Nb2VN3 in Cm (-1.2% uniaxial strain along [100]) was studied in MACE-MPA-0 (machine-learned potential), where its volume equals 10.1 Å³ per atom.